Calculated properties

Calculations on Al₂Ga₂P₂AsSb [Pmm2, No. 25] with r2SCAN yield an E_f of -0.47 eV/atom.
With r2SCAN, we obtain for HfZrTa2Ge2 [I4mm] (+1% uniaxial strain along [110]) a near-Fermi-level density of states (DOS, window half-width ≈ 0.2 eV) of 0.404 states/eV per atom, a strain energy of 1.897 meV atom⁻¹ and a uniaxial stress (+ tensile, − compressive) of 3.148 GPa.
Calculations on ordered Mg₀.₅Cd₀.₅Se [Cm, No. 8] with HSE06 yield a mean Cd–neighbor distance (4 nearest neighbors) of 2.658 Å and a mean Mg–neighbor distance (4 nearest neighbors) of 2.580 Å.
Calculations on La2OTe2 [Ibam] with MACE-MPA-0 (machine-learned potential) yield an E_f of -2.35 eV/atom.
With HSE06, we obtain for MgLaAgP₂ [Cm, No. 8] a calculated band gap of 1.29 eV.
With r2SCAN, we obtain for Mg₂Zn₂S₃Se [P3m1, No. 156] (+1% [112̄0] uniaxial strain) a lowest Γ-point phonon frequency excluding acoustic modes (imaginary reported as negative) of 43.47 cm⁻¹, a mean high-frequency relative permittivity of 4.736 and a polarization-averaged long-wavelength refractive index of 2.176.
With HSE06, we obtain for BeTe [F4̄3m, No. 216] a calculated band gap of 2.70 eV. When it is measured, the band gap is 2.8 eV (zinc blende, 300 K, indirect, optical reflection).
Calculations on Ba₄Ca₃ScSb₄ [I4̄2m, No. 121] with HSE06 yield a Γ-point frequency of the computational cell's topmost phonon branch of 212.7 cm⁻¹.